Calculated properties

the gas-phase addition W((CH3)3CN)2(N(CH3)2)2 + H2 → WH((CH3)3CNH)((CH3)3CN)(N(CH3)2)2 was studied in PBE0-D3(BJ)//ωB97X-D3(BJ) (remark: not checked against measurements), where its activation enthalpy at 298 K relative to the separated reactants on the singlet surface equals 135.1 kJ/mol.